Compound & Symmetry & Functional & Remark & Result \\
\hline
Cs₆Pb₅GaBr₁₈ (cesium lead gallium bromide) & P-1, #2 & r2SCAN & - & optical dielectric constant calculated with r2SCAN 4.17 \\
Ga₃Na₃As₄O₁₂ & I-43d, #220 & r2SCAN & - & average volume per atom 17.0 Å3/atom \\
CaMgHf₂N₄ (calcium magnesium hafnium nitride) & P2/c, #13 & r2SCAN & - & calculated energy band gap 0.75 eV \\
Cd2Zn2PSeSBr & Pc & r2SCAN & - & modulus of rigidity 18 GPa; E-modulus 49 GPa \\
CuHgPS4 & Pna21 & HSE06 & - & calculated energy band gap 2.18 eV \\
ZrC₈ (zirconium carbide) & P6/mmm, #191 & r2SCAN & the magnetic order is undecided & maximum local magnetic moment 0.37 μ_B; μ_0M_s 0.00 T; spin polarization ratio at the Fermi energy (absolute value) 0.00 %; energy gain of the FM state over the most stable alternative spin configuration -3 meV per magnetic atom \\
intermetallic Ca₄IrIn & F-43m, #216 & r2SCAN & - & average volume per atom 29.1 Å3/atom \\
intermetallic Lu₇Pt₁₆Cu₈Be & I4/mmm, #139 & r2SCAN & - & magnetic moment 0.00 μB/atom \\
intermetallic Co₁₈Ni₁₄IrCu₁₁ & R3m, #160 & r2SCAN & the magnetic order is undecided & magnetic moment 0.97 μB/atom \\
intermetallic MnCo & P4mm, #99 & r2SCAN & - & maximum local magnetic moment 3.51 μ_B; μ_0M_s 0.24 T; spin polarization ratio at the Fermi energy (absolute value) 24 %; energy gain of the FM state over the most stable alternative spin configuration -119 meV per magnetic atom \\
ScH₂Br & R-3m, #166 & an optimally tuned hybrid (PBE-based) & - & SR exact-exchange weight from optimal tuning 26.5 %; second central moment of the Wannier function used in the tuning procedure 1.72 Å² \\
SrIr₃O₆ (strontium iridium oxide) & C2/m, #12 & r2SCAN & the magnetic order is undecided & magnetic moment 0.10 μB/atom \\